Calculated properties

1. Li2MnSnSe4 (I-4), +3% biaxial strain in the (001) plane, other dimensions held: r2SCAN net magnetic moment μ 0.00 μB/atom